| Formula | Case | Functional | Remark | Ru 3d5/2 chemical shift referenced to the substrate's own Ru 3d5/2 line [eV] |
|---|---|---|---|---|
| RuAl(110) (clean surface) | surface Ru atom (bonded to 6 Al and 4 Ru, and to Si of the adsorbate; 0.1 Å above the adsorbate-free surface's top heavy atom; one of 2 alike) beside intact adsorbed SiH2, θ = 1.00 nm⁻² | PBEsol ΔSCF on r²SCAN+rVV10 geometries | its lab check passed, but had no case like this; at best metastable, as a reacted form is lower | 0.11 |